Calculated properties

Formula	Space group	Case	Method	Average volume per atom [Å³/atom]
Nb$_3$HfN$_4$	P$\bar{6}$m2	(10$\bar{1}$0)-plane biaxial strain: -0.75%	PET-OMAD-S (machine-learned potential)	10.6